Simulation summary

detailed balance with unit sticking on RPBE//rev-vdW-DF2 run on BHCl2 adsorbate on Mo(111) (remark: the same calculation in rev-vdW-DF2 missed its lab check on binding energies) finished: log10 of the desorption rate constant in s⁻¹ (200 °C) = -0.2, log10 of the desorption rate constant in s⁻¹ (300 °C) = 2.7, log10 of the desorption rate constant in s⁻¹ (400 °C) = 4.7